First-principles data

α-quartz SiO2(0001) with 9.7 geminal silanols per nm², ordered monolayer of the aminosilane C22H49NSi (O-H* + R-SiMe2(NMe2) → O-SiMe2R* + HNMe2, R = octadecyl), 1.95 molecules per nm², 2 per cell
functional: rev-vdW-DF2
remark: not checked against measurements
monolayer formation energy per molecule from the uncoated substrate and the vapor (negative values favorable): -1.81 eV
reaction energy per unit area relative to the uncoated surface and gas-phase molecules (negative = favorable): -3.5 eV/nm²

bare amorphous InGaZnO4, surface In atom (bonded to 4 O, and to O of the adsorbate; 1.1 Å below the adsorbate-free surface's top heavy atom) beside reacted HCOOH (split into CHO2 (on In and Zn) and H (on O)), coverage 0.86 per nm²
functional: PBEsol ΔSCF on r2SCAN+rVV10 geometries
remark: its lab check passed, but had no case like this; one small patch, and a learned potential made the glass; its calibration, in a metal, may not carry over; other products may be lower
In 3d5/2 BE (vs. E_vac of the adsorbate-free surface, one-point calibration to experiment): 450.67 eV